Computed values

## rhombohedral NiSr$_{8}$Ba$_{6}$ (space group #148)
r2SCAN results
Sr–Ni nearest-neighbor distance: 2.99 angstrom
Sr–Sr nearest-neighbor distance: 4.23 angstrom
Ba–Sr nearest-neighbor distance: 4.36 angstrom

## cubic CoBaKH$_{6}$ (space group #216)
r2SCAN results
Co–H nearest-neighbor distance: 1.55 angstrom
Ba–H nearest-neighbor distance: 2.79 angstrom
K–H nearest-neighbor distance: 2.79 angstrom

## tetragonal Cu$_{5}$ZrY$_{4}$ (space group #123)
r2SCAN results
Zr–Cu nearest-neighbor distance: 2.80 angstrom
Y–Cu nearest-neighbor distance: 2.98 angstrom

## rhombohedral AgPd$_{2}$NiSc$_{4}$ (space group #166)
r2SCAN results
Sc–Ni nearest-neighbor distance: 2.72 angstrom
Sc–Pd nearest-neighbor distance: 2.76 angstrom
Sc–Ag nearest-neighbor distance: 2.90 angstrom

## orthorhombic Sn$_{3}$ZnV$_{12}$ (space group #47)
r2SCAN results
V–V nearest-neighbor distance: 2.39 angstrom
V–Zn nearest-neighbor distance: 2.70 angstrom
V–Sn nearest-neighbor distance: 2.78 angstrom

## rhombohedral silver hexafluorophosphate (AgPF$_{6}$) (space group #166)
r²SCAN+rVV10 results
P–F nearest-neighbor distance: 1.62 angstrom
Ag–F nearest-neighbor distance: 2.68 angstrom

## tetragonal AuCu$_{4}$La$_{2}$Si$_{3}$ (space group #115)
r2SCAN results
Cu–Si nearest-neighbor distance: 2.36 angstrom
Cu–Au nearest-neighbor distance: 2.51 angstrom
La–Cu nearest-neighbor distance: 3.19 angstrom

## tetragonal Ru$_{2}$MoMg (space group #123)
r2SCAN results
Mo–Ru nearest-neighbor distance: 2.63 angstrom
Mg–Ru nearest-neighbor distance: 2.73 angstrom

## orthorhombic AgCaSr$_{2}$ (space group #63)
r2SCAN results
Ca–Ag nearest-neighbor distance: 3.10 angstrom
Sr–Ag nearest-neighbor distance: 3.35 angstrom

## orthorhombic Sn$_{2}$Rh$_{2}$Sc (space group #59)
r2SCAN results
Rh–Sn nearest-neighbor distance: 2.69 angstrom
Sc–Rh nearest-neighbor distance: 2.72 angstrom

## rhombohedral Hf$_{5}$P$_{2}$Te$_{4}$ (space group #166)
r²SCAN+rVV10 results
Hf–P nearest-neighbor distance: 2.56 angstrom
Hf–Te nearest-neighbor distance: 2.87 angstrom

## triclinic C$_{10}$H$_{8}$O$_{3}$ (space group #2)
r²SCAN+rVV10 results
H–O nearest-neighbor distance: 0.98 angstrom
C–H nearest-neighbor distance: 1.08 angstrom
C–O nearest-neighbor distance: 1.24 angstrom
C–C nearest-neighbor distance: 1.35 angstrom

## orthorhombic NiHfGe (space group #62)
r2SCAN results
Ni–Ge nearest-neighbor distance: 2.40 angstrom
Hf–Ge nearest-neighbor distance: 2.72 angstrom

## hexagonal Zn$_{3}$Au$_{2}$Pu (space group #191)
r2SCAN results
Au–Zn nearest-neighbor distance: 2.69 angstrom
Pu–Au nearest-neighbor distance: 3.13 angstrom

## orthorhombic AuHf$_{7}$C$_{5}$ (space group #63)
r2SCAN results
Hf–C nearest-neighbor distance: 2.21 angstrom
Hf–Au nearest-neighbor distance: 2.70 angstrom

## monoclinic PuUTl$_{2}$Br$_{8}$ (space group #10)
r²SCAN+U results
Pu–Br nearest-neighbor distance: 2.82 angstrom
U–Br nearest-neighbor distance: 2.87 angstrom
Tl–Br nearest-neighbor distance: 3.25 angstrom